{"compound": "substitutional defect Pb_Se in an unsupported 2H-WSe2 sheet one monolayer thick", "method": "hybrid DFT (HSE06)", "remark": "a lower bound, as the guest's own compounds aren't counted; not checked against measurements", "formation energy when neutral (W-rich, with Pb from fcc Pb) [eV]": 2.09, "formation energy when neutral (Se-rich, with Pb from fcc Pb) [eV]": 3.06}
{"compound": "S_ad on free-standing ML 2H-WS2", "method": "rev-vdW-DF2", "remark": "not checked against measurements", "formation energy when neutral (from α-S) [eV]": 1.19, "formation energy when neutral (W-rich) [eV]": 2.43, "formation energy when neutral (S-rich) [eV]": 1.19}